| Compound | Symmetry | Case | Functional | Remark | Result |
|---|---|---|---|---|---|
| reaction AlH(N(CH3)2)2* → Al(N(CH3)2)2* + H* on Al-terminated Ni2Al3(10-11) | - | - | optB88-vdW//rev-vdW-DF2 | the same calculation in rev-vdW-DF2 missed its lab check | forward activation barrier from the adsorbed reactant 1.14 eV; E_a,app (from the gas-phase reactant) -2.17 eV |
| O interstitial near the amorphous ZrO2/amorphous Al2O3 interface | - | 3.2 Å deep in the amorphous ZrO2 measured from interface #2, number of bonds: 2 to O for charge +2 e, 3 to Zr for charge -2 e | r²SCAN | one site in one model; shallow levels aren't counted; its depth differs with its charge | equilibrium trap charge state with E_F at E_v of a-ZrO2 2 e; q at E_F = E_CBM of amorphous ZrO2 -2 e |
| amorphous In-Ga oxide (In:Ga = 3:1) | - | O atom (neighbours Ga at 1.94 Å (which has 5 O), In at 2.17 Å (6 O), In at 2.26 Å (5 O), In at 2.26 Å (5 O)), defect-free, quenched sample 8, 1 eV broadening, energy scale calibrated to ZnO's measured peak | LAK with a full core hole on r2SCAN geometries | not checked against measurements; a learned potential made the glass | O K-edge absorption cross section at the 1st of 4 peaks 1.07 Mb; O K-edge XAS peak cross-section (peak 2 of 4) 0.71 Mb; σ_peak (O K-edge XAS, peak 3 of 4) 0.69 Mb; absolute height of the 4th of 4 oxygen K-edge XAS peaks 0.43 Mb |
| substitutional Sc on the Si site 3.5 Å below the Ni-terminated δ-Ni2Si(100) surface | - | indexed with b < a < c | BEEF-vdW on rescaled rev-vdW-DF2 geometries | the same calculation in rev-vdW-DF2 missed its lab check on pure metals; the clean slab may be magnetic | Sc_Si defect formation energy with chemical potentials from solid Sc and solid Si 0.78 eV |
| GeTe | R3m | polar rhombohedral structure, in compression along [10-10], other stresses relaxed | r²SCAN | past the first instability in r2SCAN | lowest phonon frequency at 10% compressive strain (small-supercell wavevectors, translational modes excluded, negative if imaginary) -0.96 THz; lowest phonon frequency at 16% compressive strain (small-supercell wavevectors, translational modes excluded, negative if imaginary) -1.34 THz; lowest phonon frequency at 21% compressive strain (small-supercell wavevectors, translational modes excluded, negative if imaginary) -1.59 THz |
| monoclinic HfO2 | P2_1/c | Mg_{Hf}-H_{i}, total magnetic moment 1 μB for q = -2 and 0 μB for q = -3, metastable configuration at q = -2 | r²SCAN | one charge is never the lowest (negative U); the pair isn't bound at some charges; such energies were too low in their lab check | Franck-Condon photoionization energy for electron release from charge -3 3.71 eV |
| (001)-oriented fluorinated monoclinic ZrO2 with 7.5 bridging F per nm² | - | recoil ejection of ZrF from the surface, E_kick = 12.28 eV away from the surface along its normal, on ZrF as a whole incl. bridging ligands, single run, 4 Zr-O, 1 Zr-F and 1 F-Zr anchoring bonds, Zr 1.14 Å below the topmost atom, 1.07 nm² cell, 0 K | r2SCAN molecular dynamics | may be off, as the trajectory didn't conserve energy well | angle of departure from the surface normal as the recoiling ZrF2O comes clear 25 deg; in-plane translational energy of ZrF2O on leaving the surface 0.15 eV; internal kinetic energy E_kin,int of ZrF2O on clearing the surface 0.94 eV; E_k(slab) when the ZrF2O gets clear of the surface 1.65 eV; Δr_max of the slab atoms as the ejected ZrF2O comes clear 0.79 angstrom |
| periclase (MgO) | - | Re_{Mg}, net spin moment: 2 μB for charge +1, 1 μB for charge 0 | HSE | - | trap level E_t − E_v (+/0) 4.62 eV; trap depth E_c − E_t (+/0) 1.92 eV |
| 2H-MoSe2 | - | Mn_{i} | r2SCAN+rVV10 | - | Bader charge of the Mn atom in charge state +2 1.21 e; Bader charge of the Mn atom in charge state +1 1.11 e; Bader charge of the Mn atom in charge state -1 0.77 e |
| intermediate in the gas-phase exchange of ligands between RhH2F4 and AlH3 to give RhH3F3 and AlH2F | - | quartet, whose only reacting bonds are the old Rh-F and the new Al-F | ωB97X-D3(BJ) | a species has a lower, rearranged form; a species is a high-lying quartet, not what would really form | ΔS(298 K, 1 bar) relative to separated reactants -117.1 J/(mol K) |
| MgCl2 on HfS2 (antiparallel heterobilayer, AbC BaC stacking) | - | site order bottom to top, uppercase = anion, coherently strained layers | rev-vdW-DF2 | not checked against measurements | E_VBM − E_vac (top side) -6.450 eV; conduction band minimum relative to the top vacuum level -5.256 eV |
| a-LaAlO3 | - | one H2 molecule, at one cell's bottleneck, in a ring of 2 Al, 2 La and 4 O atoms, centred 1.79 Å from the nearest atom of the undisturbed glass, closest contact H to O 1.81 Å | r2SCAN+rVV10 | a learned potential made the glass; for the intact gas, which may also react with the glass | jump length across the barrier 6.1 angstrom; largest net host-atom displacement for the hop across the barrier 0.2 angstrom; single-hop migration barrier from the shallower site (coarser settings) 0.68 eV; single-hop migration barrier from the deeper site (coarser settings) 1.25 eV |
| an O vacancy near the interface of amorphous La2O3 on amorphous HfO2 | - | 3.5 Å into the amorphous La2O3 from interface 1, at a site bonded to 4 La | r²SCAN | one site in one model; one charge is only metastable; the glass itself may hold the carrier; the defect moves or rebonds away from this site; includes a wider rearrangement of the stack; not converged with the cell's size; a lower structure may be missing; the same calculation in HSE06 missed its lab check | ε(+2/+1) − E_VBM, a-La2O3 3.74 eV |
| amorphous Ga2O3 | - | O atom (bonded to 3 Ga; 3.39 Å from the defect) at an O vacancy (charge 0; the missing O was bonded to 3 Ga; nearest metals Ga at 1.6 Å, Ga at 1.8 Å, Ga at 2.1 Å, Ga at 3.1 Å and Ga at 3.3 Å) | r²SCAN | not checked against measurements; a learned potential made the glass; with the core hole its sign may differ | O 1s XPS binding energy shift (initial-state approximation) referenced to the mean of all O sites in the defect-free film -0.06 eV; initial-state chemical shift of the O 1s XPS binding energy from the same atom's defect-free value 0.10 eV |
| one P atom on free-standing single-layer 1H-MoS2 with an opposite-face S divacancy of minimal separation | - | - | RPBE-D3(0) on r2SCAN+rVV10 geometries | r2SCAN+rVV10 missed the one such barrier measured; bonds of the sheet break open; partly strain, at r2SCAN+rVV10's lattice constant | TS energy for crossing the sheet (free-atom reference) -2.17 eV; penetration TS energy referenced to an adatom on the defect-free sheet -1.31 eV |
| the reaction CH3C(CH2)OH* → CH3C(CH)OH* + H* on Al-terminated NiAl(100) | - | - | rev-vdW-DF2 | this method missed its lab check; further bonds break past the saddle | forward activation barrier from the adsorbed reactant 1.45 eV; E_a,app (from the gas-phase reactant) -0.84 eV |
| 4H-SiC | - | Ta_{Si}, 4H polytype, charge -1, spin 1, on the quasi-cubic site of Si, about C3v symmetry, nucleus: Si with 4 C at 1.84 to 1.92 Å, 2.89 Å from the atom with the most spin, mean of 3 alike | PBEsol on HSE06 geometries | the isotropic part lacks core polarization | isotropic ²⁹Si hyperfine parameter A_iso -28.4 MHz; anisotropic ²⁹Si hyperfine constant b (A∥ = a + 2b) -0.09 MHz |
| the gas-phase dissociative ionization e⁻ + YH(OiPr)2 → YH(OiPr) + OiPr⁺ (rearranged) + 2 e⁻ | - | - | ωB97M-V//ωB97X-D3(BJ) | not checked against measurements | thermochemical reaction threshold ΔE(0 K) 10.60 eV |
| reaction Ir(C2H4)2(acac)(g) + 2 N2H4(g) → Ir(s) + 3/2 C2H4(g) + 4 HCN(g) + 2 CO(g) + 13/2 H2(g) | - | acac: acetylacetonate | ωB97M-V with measured sublimation enthalpies | this method missed its lab check | reaction enthalpy at 298 K 5.13 eV |
| SiO2(101) (α-cristobalite, 4.9 single silanols/nm²) | - | band of the bend of OH bonded to Si (mixed with the Si-O stretch of OH bonded to Si; motion of the slab's own bonds; the lower in wavenumber of 2 such; one mode per cell) at the reacting site before the step O-SiMe3* + ZrCl4 → O-ZrCl3* + SiMe3Cl (earlier: SiMe3(NMe2) binds at O-H and loses NMe2 as HNMe2), simulation cell of 1.6 nm² | rev-vdW-DF2 | such values missed their lab check in r2SCAN+rVV10 | vibrational frequency in the harmonic approximation 866 1/cm |
| amorphous mixed oxide of indium, gallium and zinc in the atomic proportions 1:1:2 | - | H atom (neighbours Zn at 1.64 Å (which has 3 O), Zn at 1.84 Å (4 O); nearest O at 2.31 and 2.56 Å) at an O vacancy with one H 3.6 Å away (charge 0; as H on metal; the missing O was bonded to 1 In, 1 Ga and 2 Zn; the metals nearest to the vacant site are In at 2.0 Å, In at 2.0 Å, Zn at 2.1 Å, Ga at 2.6 Å and Zn at 3.3 Å) | r²SCAN | a learned potential made the glass; it may ionize in a larger cell; this form is never the stable one in HSE06 | l = 0 component of the spin population in the atom's PAW augmentation sphere 0.004 electrons |
| the reactant complex of the gas-phase ligand exchange SnHCl3 + BH3 → SnH2Cl2 + BH2Cl | - | singlet | PBE0-D3(BJ)//ωB97X-D3(BJ) | not checked against measurements | H_rel (298 K, separated reactants as zero) -63.0 kJ mol⁻¹ |
| a-InZnO (In:Zn = 5:1) | - | O atom (bonded to 3 In and 1 Zn; 3.12 Å from the defect) at interstitial H (charge -1; as a hydroxyl; nearest metals Zn at 2.5 Å, Zn at 2.6 Å, In at 2.7 Å, In at 2.7 Å and In at 2.8 Å) | r²SCAN | such values missed their lab check; a learned potential made the glass; it may ionize in a larger cell; metals trap two of the electrons, and in HSE06 such forms are almost never as stable as charge +1 | nuclear quadrupole coupling constant C_Q of ¹⁷O 2.53 MHz; quadrupole asymmetry parameter η 0.70 |
| TS for B penetration into the Ni/Si-terminated NiSi(010) surface | - | b < a < c, 1.7 × 10¹⁴ cm⁻² B, connecting the most stable on-surface and ≤2.15 Å subsurface sites | rev-vdW-DF2 | - | B vibrational frequency (lower of two transverse modes, frozen lattice) 337 1/cm; frequency ν of the stiffer of the two B vibrations perpendicular to the diffusion path, host held fixed 643 1/cm |
| amorphous mixed oxide of indium, gallium and zinc in the atomic proportions 3:2:1 | - | In atom (bonded to 5 O; to 6 O without the defect; 2.74 Å from the defect) at an O vacancy (charge 0; the missing O was bonded to 2 In, 1 Ga and 1 Zn; nearest metals Zn at 1.5 Å, Ga at 1.7 Å, In at 2.2 Å, In at 2.7 Å and In at 3.2 Å) | r²SCAN | such values missed their lab check, which had only other elements; a learned potential made the glass; the sign means little, as η is near 1 | nuclear quadrupole interaction constant C_Q(¹¹⁵In) 190 MHz; quadrupole asymmetry parameter η 0.94 |
| V2AlC | P63/mmc | Cd migration by the vacancy mechanism, on Al's site, paired with a vacancy of Al | optB86b-vdW on r2SCAN geometries | the same calculation in r2SCAN missed its lab check; diffusion in real samples may be far faster | diffusion activation energy at the equilibrium vacancy concentration, bulk Al reference 3.59 eV |
| excess Ti atom in non-crystalline HfSiO4 | - | q = 0, cell-to-cell mean | r²SCAN | a learned potential made the glass | QTAIM charge of Ti at the start of migration 1.43 e; net spin moment at the start of migration 2 Bohr magnetons; first-neighbor distance of Ti at the starting point of the migration path 2.16 angstrom; E_strain of the glass (initial state of migration) 4.91 eV |
| amorphous In-Zn oxide (In:Zn = 1:3) | - | Zn atom (bonded to 4 O; 3.72 Å from the defect) at interstitial H (charge -1; as H on metal; nearest metals Zn at 1.6 Å, Zn at 1.9 Å, In at 2.2 Å, Zn at 3.0 Å and Zn at 3.1 Å) | r²SCAN | such values missed their lab check; a learned potential made the glass; usually not the lowest form at this charge | ⁶⁷Zn C_Q 24.0 MHz; quadrupole asymmetry parameter η 0.57 |
| alpha-Al2O3 | R-3c | La_{Al}-Y_{Al}, charge -1, spin 1/2, about C1 symmetry, nucleus: O with 3 Al at 1.80 to 2.00 Å and 1 La at 2.43 Å, 3.09 Å from the atom with the most spin | HSE | - | p-orbital spin population in the atom's PAW sphere 0.014 electrons |
| gaseous Si(nPr)(OMe)3 | - | name: trimethoxy(propyl)silane | binary-encounter-Bethe (BEB) theory on G0W0 levels//ωB97X-D3(BJ) | this method missed its lab check | peak electron-impact total ionization cross section (TICS) 26.0 Å² |
| reaction Mo(C6H6)2* → Mo(cyclo[CCHCHCHCHCH])(C6H6)* + H* on Mo(321) precovered with 10.8 H per nm² | - | A = 1.67 nm² | optB88-vdW//rev-vdW-DF2 | the same calculation in rev-vdW-DF2 missed its lab check on clean surfaces' barriers; the clean surface was searched harder than the layer; it binds differently on the clean surface | transition-state destabilization relative to the clean surface, both energies referenced to the gas (positive = less stable) 2.38 eV |
| MoSi2 | I4/mmm | cleavage through a sheet of O on Si sites in the (001) plane, C11b structure, 2.44 O per nm² or 1 per 4 primitive cells of the plane, neutral cell, cut between atomic planes 1.33 Å apart, with Si outermost on both sides | r²SCAN | - | traction at a rigid opening displacement of 2.2 Å 3.99 GPa |